Calculated properties

* Ca3LaIr8 in P3m1: DFT-r2SCAN 400–700 nm absorption cross section per volume of a sphere in water in the small-particle limit 14 μm²/μm³, 700–1350 nm absorption cross section per volume of a sphere in water in the small-particle limit 3.3 μm²/μm³
* KYbS2 in R-3m: DFT-r2SCAN 400–700 nm absorption cross section per volume of a sphere in water in the small-particle limit 3.0 μm²/μm³, 700–1350 nm absorption cross section per volume of a sphere in water in the small-particle limit 4.1 μm²/μm³
* orthorhombic HfSr2Te4 in Pbam: r2SCAN+rVV10 electron band mass 0.50 m_e
* orthorhombic Se2Tb2Te in Immm: r2SCAN+rVV10 (remark: 4f levels left out) calculated minimum direct band gap 2.06 eV, calculated fundamental gap including spin–orbit effects 1.49 eV, calculated direct gap Eg,dir with spin-orbit coupling included 1.98 eV
* trigonal AcCuHSb in P3m1: DFT-r2SCAN volume per atom 20.6 A^3/atom
* monoclinic InPd2Pt8 in C2/m: DFT-r2SCAN DOS at the Fermi level (SOC included) 1.18 per eV per atom
* monoclinic Al3La6Zn in P2_1/m: DFT-r2SCAN plasma frequency 1.59 eV, RMS Fermi velocity 1.88 ×10⁵ m/s, ρ0λ product 39.8 ×10⁻¹⁶ Ω m², smallest principal plasma frequency 1.41 eV, highest plasma frequency ωp in any direction 1.70 eV, ρλ along the most favorable axis 36.4 ×10⁻¹⁶ Ω m²
* trigonal InO6TeY in P312: DFT-r2SCAN B0 149 GPa
* orthorhombic In5La2Sn in Pbam: DFT-r2SCAN perceptual lightness L* 88, CIE a* -1, CIE 1976 b* coordinate 4, chroma C* 4
* monoclinic MoTa3W in C2/m: DFT-r2SCAN enthalpy of formation -0.14 eV per atom
* tetragonal N2ScY in P4/mmm: DFT-r2SCAN minimum scandium–nitrogen bond distance d_min 2.35 Å, minimum yttrium–nitrogen bond distance d_min 2.35 Å
* monoclinic F6HfK2 in C2/c: r2SCAN shifted to the HSE06 gap RI at 589 nm (24° from the c axis) 1.48, refractive index at 589 nm for light polarized along b 1.50, refractive index at 589 nm for light polarized at 23° to a 1.51 [experiment: refractive index = 1.449 (monoclinic, single crystal, least principal value)]